Relaxed structures from a DFT study of a Ge vacancy near the interface of SiO2 on Si0.5Ge0.5(001) strained to Si

They can include metastable forms and reference structures, such as a clean host or a free molecule. Learned potentials proposed many of the starting structures, and made any amorphous part.

A periodic cell (Ge43H6O69Si89, charge -2), relaxed in r2SCAN:
207
Lattice="10.8886 0 0 0 10.8886 0 0.5626 0.159 30.5215" pbc="T T T"
O 2.852 8.158 0.137
O 8.365 2.664 0.258
Si 1.684 7.082 0.61
Si 3.926 9.316 0.646
Si 1.313 1.245 0.733
Si 4.399 4.145 0.654
Si 7.273 1.54 0.789
Si 7.492 7.352 0.782
Si 9.133 9.104 0.767
Si 9.431 3.78 0.86
Si 2.795 5.393 1.886
Si 8.304 5.497 2.018
Ge 0.129 8.225 1.986
Ge 5.606 8.226 1.968
Si 2.802 10.874 2.024
Ge 5.712 2.796 2.075
Si 8.27 10.819 2.14
Ge 0.087 2.628 2.198
Ge 4.184 6.767 3.343
Ge 4.208 1.383 3.388
Si 1.524 4.081 3.414
Si 7.008 4.167 3.498
Ge 9.705 6.788 3.462
Si 6.87 9.55 3.51
Si 1.475 9.552 3.454
Ge 9.601 1.266 3.591
Si 2.876 2.766 4.814
Si 2.841 8.173 4.787
Si 8.292 8.188 4.828
Si 8.305 2.773 4.887
Ge 0.178 5.397 4.887
Ge 5.546 5.441 4.865
Ge 5.525 10.897 4.901
Ge 0.131 10.806 4.958
Si 4.138 9.509 6.243
Ge 1.534 1.385 6.253
Ge 6.948 1.405 6.279
Si 4.173 4.09 6.265
Si 9.658 4.074 6.287
Ge 1.541 6.822 6.293
Ge 6.96 6.83 6.268
Si 9.6 9.482 6.308
Ge 0.152 2.748 7.702
Ge 5.57 2.79 7.686
Si 2.893 5.444 7.704
Si 8.287 5.396 7.66
Ge 10.958 8.145 7.735
Ge 5.549 8.223 7.673
Si 2.818 10.85 7.657
Si 8.277 10.87 7.669
Ge 4.146 1.383 9.03
Ge 9.637 1.335 9.097
Si 1.529 4.107 9.087
Si 6.936 4.128 9.102
Si 1.501 9.508 9.078
Si 6.956 9.546 9.079
Ge 4.304 6.748 9.155
Ge 9.485 6.808 9.164
Ge 5.539 10.91 10.434
Si 2.914 2.804 10.483
Si 8.288 2.764 10.466
Ge 10.979 5.411 10.475
Si 2.892 8.185 10.457
Ge 10.983 10.786 10.519
Si 7.894 8.008 10.602
Ge 5.984 5.69 10.685
Ge 1.571 1.352 11.827
Si 4.352 4.178 11.784
Si 9.456 9.384 11.758
Ge 6.91 1.403 11.881
Si 9.555 4.144 11.901
Ge 1.54 6.783 11.851
Si 4.288 9.483 11.853
Ge 5.994 8.088 12.971
Ge 11.058 2.765 13.249
Si 2.982 5.426 13.211
Si 8.061 5.527 13.207
Ge 10.9 8.109 13.177
Si 8.227 10.796 13.169
Si 2.901 10.838 13.303
Ge 5.549 2.817 13.354
Ge 9.629 1.241 14.476
Ge 4.422 6.903 14.477
Si 1.453 9.41 14.516
Si 1.626 4.103 14.609
Si 7.038 4.12 14.741
Ge 9.555 6.735 14.681
Si 6.913 9.527 14.651
Ge 4.176 1.387 14.789
Si 10.953 10.702 15.842
Si 2.867 8.134 15.868
Si 8.392 2.629 15.957
Ge 11.119 5.396 16.027
Ge 5.82 5.704 16.086
Si 8.287 8.242 16.063
Si 3.036 2.994 16.184
Ge 5.619 10.886 16.163
O 1.093 0.862 16.576
Si 10.101 3.61 17.208
Si 4.239 4.608 17.323
Si 1.847 6.575 17.321
Si 3.976 9.575 17.317
Si 7.331 1.151 17.413
Si 9.448 9.745 17.356
Si 0.822 2.006 17.686
O 2.319 2.647 17.686
Ge 6.956 7.177 17.745
O 3.057 5.615 17.895
O 8.422 10.913 17.933
H 3.045 10.49 18.039
O 5.03 3.98 18.617
H 9.691 3.999 18.573
O 1.135 7.229 18.649
O 6.83 2.004 18.729
O 10.015 8.979 18.709
Si 5.346 8.537 18.85
O 0.361 1.228 19.041
Si 6.342 3.411 19.356
O 7.569 4.48 19.427
Si 10.672 7.668 19.402
O 9.628 6.414 19.46
Si 8.035 6.041 19.622
O 5.937 9.835 19.714
O 4.765 7.524 20.032
Si 10.946 1.233 20.613
O 5.865 3.123 20.87
O 11.1 8.118 20.91
O 9.355 1.169 20.985
O 0.678 2.594 21.203
O 7.782 6.336 21.232
Si 5.655 10.4 21.201
O 0.724 10.771 21.238
O 4.673 0.791 21.281
O 3.275 2.967 21.511
Si 4.587 7.67 21.631
Si 4.742 2.349 21.716
O 7.058 10.879 21.832
O 1.61 4.963 21.914
Si 10.96 9.419 21.851
O 3.065 7.268 22.014
O 4.95 9.2 22.05
Si 8.616 0.229 22.088
Si 1.803 3.342 22.07
O 9.375 9.687 22.102
O 5.547 6.676 22.468
Si 7.049 6.118 22.658
Si 2.352 6.071 22.828
O 7.02 4.56 23.132
O 5.232 2.534 23.256
O 0.793 9.152 23.269
O 8.764 0.922 23.539
O 1.561 2.83 23.584
O 3.493 5.24 23.625
O 1.357 6.686 23.94
O 7.733 6.966 23.866
Si 6.234 3.503 24.084
H 2.019 3.25 24.319
Si 0.682 8.061 24.448
O 10.04 7.746 24.779
O 7.242 2.557 24.922
Si 8.121 1.199 24.985
O 5.372 4.357 25.161
Si 3.951 5.114 25.158
Si 8.597 7.217 25.209
O 7.211 10.805 25.433
O 2.78 4.209 25.833
O 4.075 6.574 25.827
O 1.391 8.625 25.77
O 9.356 1.443 26.001
O 8.735 5.812 26.022
O 7.964 8.363 26.176
O 5.449 8.839 26.218
Si 6.897 9.559 26.432
H 2.839 10.603 26.386
O 0.79 2.685 26.668
Si 4.564 7.664 26.923
Si 2.153 9.433 26.944
Si 10.181 2.231 27.14
Si 2.065 3.563 27.133
O 9.38 3.607 27.477
Si 8.994 5.188 27.498
O 3.262 8.394 27.556
O 3.154 2.615 27.851
O 5.314 4.163 27.922
O 6.931 10.177 27.934
O 5.437 6.843 28.021
O 1.649 4.771 28.109
O 1.086 9.937 28.051
O 10.217 6.03 28.179
O 5.412 1.457 28.256
O 7.628 5.356 28.337
O 10.361 1.176 28.36
Si 4.604 2.829 28.537
Si 6.043 5.455 28.611
Si 6.173 0.232 29.018
Si 0.597 5.531 29.075
Si 11.03 10.762 29.083
O 9.918 9.756 29.702
O 1.411 6.727 29.791
O 5.1 10.212 29.821
H 7.758 7.285 29.868
O 7.257 0.917 29.988
O 4.456 3.136 30.115
O 10.897 4.467 30.121
O 5.765 5.388 30.208
H 2.455 2.32 30.272
O 0.988 0.346 30.363

A periodic cell (Ge43H6O69Si89, charge -1, net moment 1 μB), relaxed in r2SCAN:
207
Lattice="10.8886 0 0 0 10.8886 0 0.5626 0.159 30.5215" pbc="T T T"
O 2.866 8.147 0.124
O 8.365 2.669 0.241
Si 4.397 4.14 0.639
Si 1.692 7.077 0.588
Si 3.933 9.31 0.625
Si 1.315 1.233 0.71
Si 7.278 1.54 0.765
Si 9.436 3.778 0.839
Si 7.497 7.344 0.774
Si 9.137 9.099 0.755
Si 2.796 5.388 1.873
Si 8.314 5.49 2.007
Ge 0.142 8.224 1.965
Ge 5.615 8.228 1.952
Si 2.808 10.866 2.002
Ge 5.716 2.789 2.057
Si 8.278 10.824 2.12
Ge 0.092 2.624 2.173
Ge 4.201 6.761 3.317
Ge 4.214 1.369 3.364
Si 1.521 4.072 3.394
Ge 9.724 6.787 3.435
Si 1.485 9.548 3.436
Si 7.018 4.152 3.483
Si 6.879 9.561 3.488
Ge 9.617 1.26 3.572
Si 2.87 2.742 4.779
Ge 5.556 5.431 4.841
Si 2.868 8.174 4.759
Si 8.319 8.204 4.785
Si 8.32 2.758 4.877
Ge 0.176 5.389 4.872
Ge 0.144 10.804 4.944
Ge 5.532 10.895 4.895
Ge 1.541 1.375 6.246
Si 4.17 4.059 6.21
Ge 1.573 6.815 6.242
Ge 6.988 6.848 6.2
Si 4.151 9.502 6.239
Ge 6.963 1.397 6.282
Si 9.66 4.063 6.282
Si 9.611 9.487 6.292
Si 8.268 5.416 7.624
Ge 5.561 8.168 7.649
Ge 0.164 2.75 7.702
Ge 5.578 2.814 7.673
Si 2.908 5.415 7.65
Ge 11.025 8.156 7.672
Si 2.852 10.859 7.658
Si 8.276 10.852 7.685
Ge 4.184 1.393 9.042
Ge 9.582 1.398 9.086
Si 1.584 4.087 9.074
Si 6.752 4.351 9.073
Ge 4.487 6.514 9.098
Ge 9.608 6.763 9.057
Si 1.561 9.471 9.053
Si 6.939 9.497 9.077
Ge 11.03 5.378 10.45
Si 2.986 8.072 10.439
Ge 5.55 10.883 10.446
Si 3.008 2.866 10.504
Si 8.166 2.893 10.47
Si 8.149 8.018 10.465
Ge 11.022 10.825 10.5
Ge 6.68 6.437 11.739
Ge 1.616 1.392 11.819
Si 4.465 4.323 11.812
Ge 1.565 6.758 11.841
Si 9.531 9.411 11.78
Ge 6.895 1.422 11.873
Si 9.637 4.082 11.885
Si 4.194 9.527 11.851
Si 8.218 10.798 13.148
Ge 11.074 2.719 13.232
Si 2.959 5.406 13.246
Ge 10.956 8.11 13.183
Ge 5.626 8.166 13.153
Si 8.293 5.431 13.264
Si 2.875 10.876 13.296
Ge 5.551 2.842 13.359
Ge 9.612 1.237 14.475
Si 1.456 9.441 14.529
Si 1.609 4.067 14.622
Ge 4.258 6.878 14.633
Si 6.912 9.508 14.633
Si 7.046 4.13 14.748
Ge 9.632 6.764 14.728
Ge 4.183 1.395 14.794
Si 10.934 10.711 15.84
Si 8.391 2.639 15.961
Si 2.791 8.182 15.974
Ge 11.138 5.38 16.059
Ge 5.816 5.702 16.103
Si 8.273 8.227 16.059
Ge 5.63 10.875 16.146
Si 3.029 2.981 16.196
O 1.081 0.864 16.57
Si 10.098 3.602 17.225
Si 4.238 4.591 17.338
Si 7.329 1.146 17.406
Si 1.833 6.567 17.378
Si 3.983 9.616 17.353
Si 9.443 9.736 17.35
Si 0.815 1.994 17.698
O 2.312 2.635 17.695
Ge 6.944 7.175 17.754
O 3.073 5.622 17.898
O 8.42 10.907 17.919
H 3.097 10.575 18.073
O 5.014 3.954 18.629
H 9.675 3.991 18.584
O 6.818 1.991 18.715
O 1.121 7.174 18.718
O 10.017 8.947 18.68
Si 5.35 8.55 18.871
O 11.233 1.204 19.037
Si 6.332 3.391 19.364
O 7.553 4.467 19.409
Si 10.647 7.65 19.428
O 9.601 6.4 19.463
Si 8.014 6.024 19.63
O 5.956 9.838 19.729
O 4.77 7.528 20.037
Si 10.936 1.23 20.616
O 5.871 3.1 20.876
O 11.053 8.119 20.928
O 9.345 1.176 20.985
O 0.681 2.595 21.177
O 7.751 6.322 21.227
Si 5.651 10.406 21.216
O 0.707 10.767 21.241
O 4.654 0.786 21.277
O 3.275 2.975 21.501
Si 4.579 7.671 21.64
Si 4.732 2.342 21.722
O 7.043 10.905 21.848
O 1.603 4.965 21.9
Si 10.935 9.425 21.87
O 3.054 7.269 22.002
Si 8.604 0.249 22.1
Si 1.799 3.344 22.057
O 4.945 9.201 22.054
O 9.352 9.701 22.116
O 5.535 6.678 22.479
Si 7.033 6.109 22.666
Si 2.343 6.071 22.819
O 7.003 4.55 23.132
O 5.22 2.525 23.261
O 0.776 9.155 23.279
O 8.764 0.949 23.543
O 1.549 2.823 23.566
O 3.485 5.242 23.616
O 1.348 6.685 23.929
O 7.736 6.957 23.86
Si 6.22 3.496 24.091
H 2.005 3.239 24.305
Si 0.677 8.056 24.453
O 10.038 7.736 24.79
O 7.226 2.555 24.936
Si 8.112 1.202 24.991
O 5.357 4.356 25.161
Si 3.938 5.114 25.151
Si 8.592 7.208 25.208
O 7.207 10.798 25.419
O 2.766 4.204 25.817
O 4.062 6.57 25.826
O 1.395 8.617 25.77
O 9.341 1.437 26.015
O 8.724 5.802 26.021
O 7.955 8.354 26.171
O 5.441 8.837 26.209
Si 6.891 9.553 26.419
H 2.837 10.602 26.384
O 0.783 2.676 26.665
Si 4.559 7.662 26.917
Si 2.155 9.429 26.941
Si 10.177 2.227 27.144
Si 2.059 3.558 27.12
O 9.38 3.605 27.487
Si 8.99 5.184 27.496
O 3.262 8.393 27.559
O 3.152 2.615 27.84
O 5.313 4.163 27.919
O 6.932 10.173 27.921
O 5.437 6.843 28.015
O 1.085 9.93 28.05
O 1.649 4.769 28.095
O 5.413 1.459 28.248
O 10.213 6.031 28.174
O 7.628 5.355 28.344
O 10.363 1.175 28.368
Si 4.601 2.828 28.524
Si 6.042 5.456 28.603
Si 6.176 0.231 28.999
Si 0.599 5.532 29.057
Si 11.028 10.753 29.076
O 9.913 9.746 29.693
O 1.415 6.726 29.776
O 5.104 10.212 29.809
H 7.764 7.277 29.861
O 7.261 0.909 29.976
O 4.451 3.131 30.108
O 10.909 4.47 30.114
H 2.45 2.3 30.238
O 5.762 5.389 30.203
O 0.979 0.324 30.369

A periodic cell (Ge43H6O69Si89, charge -1, net moment 1 μB), relaxed in r2SCAN:
207
Lattice="10.8886 0 0 0 10.8886 0 0.5626 0.159 30.5215" pbc="T T T"
O 2.859 8.157 0.136
O 8.374 2.665 0.256
Si 4.398 4.146 0.64
Si 1.689 7.081 0.597
Si 3.932 9.316 0.637
Si 1.314 1.24 0.718
Si 7.279 1.54 0.774
Si 7.493 7.346 0.774
Si 9.132 9.099 0.753
Si 9.44 3.781 0.851
Si 2.8 5.393 1.876
Si 8.309 5.493 2.01
Ge 0.131 8.226 1.97
Ge 5.613 8.228 1.96
Si 2.807 10.875 2.012
Ge 5.716 2.798 2.058
Si 8.274 10.816 2.126
Ge 0.098 2.63 2.186
Ge 4.196 6.763 3.325
Ge 4.214 1.388 3.369
Si 1.534 4.08 3.402
Ge 9.711 6.789 3.446
Si 1.48 9.55 3.436
Si 7.016 4.157 3.487
Si 6.874 9.555 3.501
Ge 9.613 1.259 3.57
Si 2.885 2.764 4.802
Ge 5.553 5.433 4.848
Si 2.856 8.175 4.759
Si 8.301 8.191 4.811
Si 8.316 2.757 4.87
Ge 0.183 5.395 4.864
Ge 0.142 10.806 4.942
Ge 5.53 10.91 4.887
Ge 1.544 1.382 6.24
Ge 6.968 6.826 6.239
Si 4.138 9.523 6.217
Ge 6.957 1.403 6.279
Si 4.188 4.081 6.252
Si 9.676 4.056 6.258
Ge 1.562 6.817 6.252
Si 9.609 9.487 6.29
Si 8.311 5.389 7.612
Ge 5.546 8.226 7.626
Ge 0.161 2.739 7.693
Ge 5.585 2.797 7.692
Si 2.886 5.429 7.672
Ge 11.011 8.164 7.681
Si 2.832 10.859 7.653
Si 8.284 10.859 7.668
Ge 4.175 1.371 9.039
Ge 9.631 1.345 9.093
Si 1.55 4.088 9.077
Si 6.966 4.158 9.085
Ge 4.269 6.774 9.091
Ge 9.579 6.778 9.064
Si 1.507 9.522 9.071
Si 6.949 9.513 9.055
Ge 5.56 10.876 10.444
Si 2.949 2.813 10.484
Si 8.282 2.779 10.472
Ge 11.008 5.399 10.458
Si 7.995 7.931 10.459
Si 2.884 8.185 10.451
Ge 10.967 10.779 10.513
Ge 5.964 5.775 10.592
Ge 1.576 1.35 11.818
Si 4.377 4.228 11.797
Ge 1.542 6.779 11.85
Si 9.444 9.339 11.758
Ge 6.911 1.401 11.879
Si 9.555 4.172 11.888
Si 4.294 9.45 11.857
Ge 5.87 7.991 13.117
Si 2.959 5.419 13.23
Ge 10.916 8.107 13.185
Si 8.207 10.764 13.156
Ge 5.564 2.835 13.348
Ge 11.044 2.756 13.252
Si 8.149 5.583 13.288
Si 2.915 10.838 13.311
Ge 9.604 1.226 14.463
Si 1.452 9.425 14.521
Si 1.616 4.081 14.618
Ge 4.324 6.862 14.595
Si 7.025 4.156 14.746
Si 6.914 9.493 14.659
Ge 4.189 1.398 14.79
Ge 9.616 6.767 14.752
Si 10.942 10.712 15.841
Si 8.387 2.639 15.94
Si 2.815 8.158 15.936
Ge 11.141 5.375 16.066
Ge 5.808 5.694 16.144
Si 8.289 8.246 16.1
Si 3.034 2.989 16.203
Ge 5.622 10.878 16.156
O 1.084 0.879 16.556
Si 10.088 3.598 17.219
Si 3.973 9.601 17.339
Si 7.327 1.16 17.408
Si 4.228 4.593 17.373
Si 1.836 6.573 17.376
Si 9.453 9.759 17.378
Si 0.812 1.996 17.698
O 2.308 2.641 17.696
Ge 6.948 7.185 17.772
O 3.056 5.618 17.927
O 8.429 10.938 17.93
H 3.06 10.542 18.049
H 9.653 3.99 18.574
O 6.818 2.013 18.712
O 4.999 3.961 18.669
O 1.121 7.215 18.698
O 10.018 8.985 18.721
Si 5.338 8.553 18.873
O 0.351 1.198 19.034
Si 6.333 3.402 19.381
O 7.551 4.483 19.424
Si 10.654 7.671 19.437
O 9.608 6.419 19.465
Si 8.021 6.039 19.644
O 5.933 9.849 19.725
O 4.755 7.533 20.039
Si 10.95 1.229 20.616
O 5.892 3.092 20.895
O 11.071 8.121 20.94
O 9.361 1.178 20.99
O 0.701 2.596 21.167
O 7.769 6.331 21.245
Si 5.654 10.406 21.221
O 0.725 10.77 21.245
O 4.66 0.787 21.303
O 3.29 2.984 21.506
Si 4.579 7.671 21.644
Si 4.743 2.345 21.739
O 7.059 10.895 21.833
O 1.608 4.967 21.905
Si 10.954 9.43 21.88
O 3.054 7.276 22.014
Si 8.615 0.251 22.103
Si 1.81 3.347 22.057
O 4.959 9.197 22.061
O 9.373 9.709 22.132
O 5.535 6.668 22.47
Si 7.036 6.113 22.675
Si 2.343 6.074 22.827
O 7.012 4.554 23.143
O 5.224 2.531 23.279
O 0.798 9.16 23.289
O 8.754 0.96 23.544
O 1.557 2.82 23.563
O 3.486 5.245 23.622
O 1.348 6.685 23.939
O 7.719 6.967 23.875
Si 6.225 3.504 24.104
H 2.007 3.236 24.305
Si 0.677 8.058 24.459
O 10.031 7.746 24.771
Si 8.112 1.208 24.997
O 7.229 2.564 24.952
O 5.362 4.37 25.169
Si 3.938 5.12 25.157
Si 8.592 7.217 25.213
O 7.207 10.804 25.424
O 2.768 4.206 25.821
O 4.055 6.578 25.83
O 1.378 8.609 25.789
O 9.345 1.437 26.017
O 8.734 5.812 26.024
O 7.964 8.364 26.181
O 5.447 8.838 26.208
Si 6.894 9.559 26.425
H 2.826 10.601 26.368
O 0.785 2.677 26.663
Si 4.56 7.668 26.919
Si 2.151 9.434 26.945
Si 10.179 2.231 27.145
Si 2.059 3.56 27.123
O 9.384 3.61 27.485
Si 8.993 5.189 27.499
O 3.267 8.405 27.562
O 3.151 2.617 27.844
O 5.312 4.165 27.921
O 6.928 10.178 27.927
O 5.436 6.846 28.015
O 1.644 4.77 28.098
O 1.094 9.944 28.06
O 10.212 6.035 28.184
O 5.409 1.461 28.256
O 7.627 5.356 28.341
O 10.365 1.182 28.372
Si 4.599 2.831 28.529
Si 6.042 5.458 28.603
Si 6.175 0.235 29.008
Si 0.599 5.533 29.064
Si 11.028 10.761 29.083
O 9.913 9.749 29.693
O 1.419 6.727 29.781
O 5.107 10.216 29.822
H 7.752 7.277 29.864
O 7.263 0.917 29.978
O 4.447 3.137 30.111
O 10.91 4.473 30.123
H 2.447 2.301 30.24
O 5.762 5.394 30.203
O 0.968 0.333 30.383

A periodic cell (Ge43H6O69Si89), relaxed in r2SCAN:
207
Lattice="10.8886 0 0 0 10.8886 0 0.5626 0.159 30.5215" pbc="T T T"
O 2.867 8.148 0.123
O 8.373 2.667 0.239
Si 4.4 4.143 0.629
Si 1.693 7.077 0.577
Si 3.936 9.311 0.616
Si 1.316 1.228 0.699
Si 9.136 9.094 0.742
Si 7.283 1.538 0.752
Si 9.445 3.776 0.83
Si 7.498 7.336 0.766
Si 2.8 5.391 1.865
Ge 5.617 8.225 1.941
Ge 5.723 2.79 2.045
Si 8.318 5.484 2.001
Ge 0.142 8.224 1.954
Si 2.811 10.866 1.996
Si 8.281 10.819 2.108
Ge 0.103 2.625 2.165
Ge 4.219 1.373 3.35
Ge 4.201 6.763 3.309
Si 1.53 4.073 3.383
Ge 9.728 6.785 3.425
Si 1.484 9.549 3.425
Si 7.025 4.145 3.477
Si 6.881 9.555 3.474
Ge 9.626 1.255 3.554
Si 2.878 2.745 4.769
Ge 5.559 5.429 4.828
Si 2.866 8.179 4.751
Si 8.32 8.199 4.774
Si 8.334 2.749 4.868
Ge 0.184 5.388 4.857
Ge 0.147 10.803 4.936
Ge 5.535 10.892 4.876
Ge 1.548 1.376 6.232
Si 4.177 4.065 6.201
Ge 1.568 6.819 6.231
Ge 6.989 6.841 6.189
Si 4.147 9.514 6.225
Ge 6.973 1.379 6.262
Si 9.681 4.054 6.265
Si 9.611 9.482 6.279
Ge 5.587 2.797 7.644
Si 2.911 5.426 7.638
Si 8.284 5.405 7.597
Ge 5.559 8.176 7.622
Ge 0.185 2.749 7.699
Ge 11.018 8.156 7.668
Si 8.282 10.839 7.68
Si 2.851 10.868 7.654
Ge 4.199 1.401 9.037
Si 6.807 4.293 9.029
Ge 9.604 6.744 9.049
Si 1.555 9.478 9.039
Ge 9.597 1.389 9.066
Si 1.599 4.106 9.072
Ge 4.458 6.564 9.079
Si 6.922 9.49 9.069
Si 8.098 7.966 10.439
Si 2.969 8.088 10.427
Ge 5.55 10.883 10.449
Si 3.071 2.926 10.489
Si 8.188 2.868 10.455
Ge 11.034 5.38 10.455
Ge 11.026 10.827 10.486
Ge 1.642 1.425 11.818
Ge 1.562 6.77 11.84
Si 9.507 9.388 11.779
Si 4.175 9.537 11.844
Ge 6.902 1.421 11.867
Si 9.642 4.068 11.875
Si 4.548 4.41 11.916
Ge 6.619 6.407 11.862
Si 8.218 10.795 13.146
Ge 11.078 2.723 13.235
Ge 10.949 8.11 13.184
Ge 5.564 8.179 13.192
Si 8.288 5.366 13.293
Si 2.956 5.458 13.283
Si 2.869 10.885 13.296
Ge 5.591 2.833 13.392
Ge 9.615 1.235 14.474
Si 1.444 9.45 14.53
Si 1.617 4.065 14.623
Si 6.922 9.503 14.634
Ge 9.617 6.768 14.721
Ge 4.238 6.9 14.701
Ge 4.177 1.394 14.795
Si 7.051 4.111 14.81
Si 10.929 10.716 15.848
Si 8.415 2.625 15.987
Ge 11.134 5.381 16.048
Si 2.766 8.216 16.01
Ge 5.819 5.711 16.134
Si 8.267 8.221 16.069
Ge 5.632 10.874 16.139
Si 3.036 2.984 16.203
O 1.082 0.873 16.561
Si 10.117 3.604 17.237
Si 7.331 1.138 17.414
Si 4.233 4.593 17.355
Si 1.817 6.577 17.388
Si 3.981 9.643 17.369
Si 9.444 9.731 17.36
Si 0.826 1.988 17.71
O 2.326 2.625 17.697
Ge 6.944 7.182 17.778
O 3.056 5.622 17.886
O 8.408 10.89 17.926
H 3.118 10.625 18.083
O 5.003 3.957 18.644
H 9.687 4.013 18.586
O 6.799 1.99 18.704
O 1.109 7.16 18.731
O 10.015 8.936 18.679
Si 5.344 8.563 18.886
O 11.232 1.188 19.033
Si 6.324 3.387 19.374
O 7.549 4.462 19.399
Si 10.639 7.645 19.447
O 9.594 6.395 19.467
Si 8.011 6.014 19.646
O 5.951 9.849 19.733
O 4.755 7.535 20.034
Si 10.943 1.225 20.62
O 5.876 3.09 20.883
O 11.044 8.122 20.939
O 9.352 1.175 20.985
O 0.695 2.596 21.154
O 7.748 6.312 21.235
Si 5.653 10.408 21.23
O 0.715 10.764 21.243
O 4.654 0.784 21.292
O 3.281 2.98 21.502
Si 4.572 7.668 21.644
Si 4.732 2.341 21.737
O 7.051 10.903 21.846
O 1.602 4.966 21.895
Si 10.941 9.429 21.886
O 3.047 7.271 22.003
Si 8.61 0.256 22.11
Si 1.801 3.346 22.053
O 4.952 9.195 22.058
O 9.361 9.711 22.137
O 5.528 6.665 22.467
Si 7.025 6.103 22.675
Si 2.339 6.069 22.822
O 7.003 4.544 23.137
O 5.221 2.524 23.273
O 0.793 9.153 23.287
O 8.758 0.97 23.545
O 1.539 2.817 23.555
O 3.483 5.24 23.613
O 1.346 6.68 23.934
O 7.717 6.959 23.866
Si 6.22 3.497 24.104
H 1.993 3.225 24.3
Si 0.673 8.05 24.458
O 10.027 7.736 24.765
Si 8.108 1.204 24.997
O 7.222 2.559 24.954
O 5.357 4.365 25.166
Si 3.932 5.113 25.15
Si 8.588 7.209 25.206
O 7.204 10.796 25.41
O 2.765 4.191 25.808
O 4.045 6.569 25.83
O 1.373 8.6 25.788
O 9.335 1.428 26.026
O 8.727 5.804 26.018
O 7.959 8.356 26.172
O 5.442 8.83 26.195
Si 6.889 9.551 26.41
H 2.822 10.598 26.356
O 0.78 2.671 26.66
Si 4.555 7.663 26.91
Si 2.151 9.43 26.936
Si 10.174 2.226 27.145
Si 2.054 3.555 27.112
O 9.382 3.606 27.488
Si 8.987 5.184 27.493
O 3.266 8.405 27.558
O 3.142 2.616 27.847
O 5.302 4.166 27.919
O 6.924 10.173 27.913
O 5.433 6.847 28.012
O 1.642 4.774 28.079
O 1.097 9.942 28.057
O 5.409 1.463 28.248
O 10.203 6.034 28.183
O 7.623 5.351 28.339
O 10.365 1.182 28.377
Si 4.593 2.83 28.522
Si 6.037 5.458 28.595
Si 6.175 0.234 28.989
Si 0.598 5.533 29.047
Si 11.027 10.755 29.074
O 9.912 9.739 29.685
O 1.418 6.726 29.77
O 5.107 10.218 29.81
H 7.766 7.26 29.856
O 7.264 0.909 29.967
O 4.447 3.131 30.11
O 10.923 4.47 30.115
H 2.449 2.283 30.216
O 5.761 5.393 30.199
O 0.96 0.316 30.388
